Calculated properties

Crystal  Symmetry  Functional  μ_h (AMSET, 600 K) [cm² V⁻¹ s⁻¹]  AMSET power factor S²σ at optimal hole doping at 600 K [μW/(cm K²)]  p-type Seebeck coefficient S (10¹⁹ cm⁻³, 600 K, AMSET) [uV/K]  Peak p-type ZT at 600 K with an assumed lattice thermal conductivity  Hole mobility μ_h at 600 K along the second-highest-mobility axis (AMSET) [cm² V⁻¹ s⁻¹]  Inverse hole lifetime due to polar phonons in the impurity-free crystal at 600 K [per ps]
ordered CuAlTe₀.₅Se₁.₅  C2, monoclinic  AMSET without the carriers' screening of phonons (r2SCAN's bands fitted to HSE06's, with spin-orbit coupling)  21  15.7  427  0.57  20  85.4
CuPt-ordered GaAlAs2  R3m  AMSET without the carriers' screening of phonons (r2SCAN's bands fitted to HSE06's, with spin-orbit coupling)  87  31.2  375  0.97  94  34.9
Sr₃Ge₂P₄  P2₁/c, monoclinic  AMSET without the carriers' screening of phonons (r2SCAN's bands fitted to HSE06's, with spin-orbit coupling)  12  3.9  348  0.21  11  156.3
ordered Mg₀.₇₅Hg₀.₂₅Se  P4̄3m, cubic  AMSET without the carriers' screening of phonons (r2SCAN's bands fitted to HSE06's, with spin-orbit coupling)  4  6.4  473  0.30  4  330.0
half-Heusler SnRhTa  -  AMSET without the carriers' screening of phonons (r2SCAN's bands fitted to HSE06's, with spin-orbit coupling)  15  69.8  552  1.42  15  72.3
B3 AlAs  -  AMSET without the carriers' screening of phonons (r2SCAN's bands fitted to HSE06's, with spin-orbit coupling)  54  29.7  404  0.85  54  46.4
SnCa₃F₂  Cmcm, orthorhombic  AMSET without the carriers' screening of phonons (r2SCAN's bands fitted to HSE06's, with spin-orbit coupling)  2  3.6  472  0.19  2  366.5